Simulation summary

compound	symmetry	system	method	remark	⁹¹Zr quadrupole coupling constant CQ [MHz]	asymmetry parameter η
monoclinic ZrO2	P21/c	Cl on O's site next to a vacancy of O, charge +2, spin 1/2, on the O site with 3 Zr at a mean 2.09 Å and the O site with 3 Zr at a mean 2.09 Å, about C1 symmetry, nucleus: Zr with 5 O at 2.02 to 2.14 Å and 1 Cl at 2.43 Å, 3.61 Å from the atom with the most spin	HSE06	not checked against measurements; the sign means little, as η is near 1	52.2	0.93